First-principles data

We ran rev-vdW-DF2 on SiBr2 on Si-terminated h-MoSi2(10-11) (remark: this method missed its lab check; some starts fell apart, so it may be short-lived) and found that its adsorption energy E_ads (negative = bound) is -2.45 eV and its formation energy referenced to gas-phase HBr, SiH4 and H2 is -2.67 eV.

When c-C(CH2CH3)CH2CH2CH2CH2CH/Mo(321) is calculated with r²SCAN+rVV10//rev-vdW-DF2 (remark: the same calculation in rev-vdW-DF2 missed its lab check), the adsorption energy E_ads (negative = bound) is -2.28 eV and the formation energy with CH4(g) and H2(g) as reference states is 4.91 eV.